DFT results

[DFT (r2SCAN)] Hf3N2 (R-3c): average interband dielectric loss factor ε″ over the 800–2500 nm band = 32
[DFT (r2SCAN)] Zn2ZrCa (No. 123): average interband dielectric loss factor ε″ over the 800–2500 nm band = 23
[DFT (r2SCAN)] La2B3Br (P-6m2): average interband dielectric loss factor ε″ over the 800–2500 nm band = 17
[DFT (r2SCAN)] Ir3Ru (No. 139): average interband dielectric loss factor ε″ over the 800–2500 nm band = 46
[DFT (r2SCAN)] LuIrSn (P-62m): average interband dielectric loss factor ε″ over the 800–2500 nm band = 23
[DFT (r2SCAN)] Sr2MgIn3Sn4 (P-4m2): average interband dielectric loss factor ε″ over the 800–2500 nm band = 19
[DFT (r2SCAN)] V6Mo5As (Immm): average interband dielectric loss factor ε″ over the 800–2500 nm band = 64
[DFT (r2SCAN)] Ni4La2SbAs3 (No. 115): average interband dielectric loss factor ε″ over the 800–2500 nm band = 29
[DFT (r2SCAN)] Mn6Ta5Ti (No. 65): average interband dielectric loss factor ε″ over the 800–2500 nm band = 12
[DFT (r2SCAN)] InTi2C (No. 160): average interband dielectric loss factor ε″ over the 800–2500 nm band = 30
[DFT (r2SCAN)] Th2RuPt3Si4 (P-4m2): average interband dielectric loss factor ε″ over the 800–2500 nm band = 19
[DFT (r2SCAN)] ThRuAl (Pnma): average interband dielectric loss factor ε″ over the 800–2500 nm band = 39
[DFT (r2SCAN)] Mg2CuSi2 (C2/m): average interband dielectric loss factor ε″ over the 800–2500 nm band = 15
[DFT (r2SCAN)] Pt3NiLa3 (No. 44): average interband dielectric loss factor ε″ over the 800–2500 nm band = 28
[DFT (r2SCAN)] Ru2VTa3 (No. 65): average interband dielectric loss factor ε″ over the 800–2500 nm band = 52
[DFT (r2SCAN)] Mn6FeSnN2 (P4/mmm): average interband dielectric loss factor ε″ over the 800–2500 nm band = 29